Calculated properties

crystal  space group  method  elastic Debye temperature [K]
copper niobium sulfide (CuNb2S6)  P-1  MACE-MPA-0 (machine-learned potential)  239.9
TlInS2  R3m  GGA-PBEsol  222.0
intermetallic TiMo5RuAg  Pmm2  GGA-PBEsol  384.8
InB3P2As2  Cm  PET-OMAD-S (machine-learned potential)  517.5